Crystal, Theory, Grain boundary segregation free energy [eV], "E_seg,min [eV]", Lattice volume expansion per solute atom [Å3]
H solute in Al at 700 K, r2SCAN meta-GGA, -0.195, -0.359, 4.23
B in Ag at 450 K, r2SCAN meta-GGA, -0.416, -0.742, 11.0
P solute in Al at 600 K, r2SCAN meta-GGA, -0.575, -0.778, -1.71
Ir in Ag at 800 K, r2SCAN meta-GGA, -0.00700, -0.012, -4.50
Cu in Ag at 550 K, r2SCAN meta-GGA, -0.180, -0.310, -5.38
Sn solute in Cu at 850 K, r2SCAN meta-GGA, -0.577, -1.01, 10.6
Pd solute in Pt at 650 K, r2SCAN meta-GGA, -0.023, -0.053, -0.528
Pd solute in Ag at 800 K, r2SCAN meta-GGA, -0.033, -0.025, -3.04
V in Cu at 800 K, r2SCAN meta-GGA, -0.325, -0.405, 3.91
F solute in Al at 500 K, r2SCAN meta-GGA, -0.723, -0.688, 4.63
Pb solute in Cu at 600 K, r2SCAN meta-GGA, -0.881, -1.33, 14.3
C in Ag at 750 K, r2SCAN meta-GGA, -0.161, -0.491, 10.6
As in Cu at 550 K, r2SCAN meta-GGA, -0.622, -0.862, 5.12
Pb solute in Al at 550 K, r2SCAN meta-GGA, -0.947, -1.32, 16.9
Cu solute in Pt at 900 K, r2SCAN meta-GGA, 0.132, -0.037, -3.27
Co in Cu at 900 K, r2SCAN meta-GGA, -0.098, -0.074, 0.419